When the band of the O-H stretch of weakly hydrogen-bonded OH bonded to Si (the lower in wavenumber of 2 such; one mode per cell) at the reacting site before the step O-HfBr3* + NH3 → O-HfBr2(NH2)* + HBr (earlier: HfBr4 binds at O-H and loses Br as HBr) on hydroxylated (101) face of α-cristobalite SiO2 with 4.9 OH nm⁻² present as single silanols (1.6 nm² cell) is calculated with rev-vdW-DF2, the average length of the stretching bonds is 0.981 Å.